Calculated properties

HgLu₂Se₄ [P2/m, No. 10] by r2SCAN+rVV10 -> formation energy -1.48 eV per atom
Mn3Fe2O8 [C2/m] by r2SCAN meta-GGA -> formation energy -1.90 eV per atom
InScSe₂ [R3̄m, No. 166] by r2SCAN+rVV10 -> formation energy -1.36 eV per atom
CsPaF6 [R-3] by DFT (PBEsol) -> formation energy -3.61 eV per atom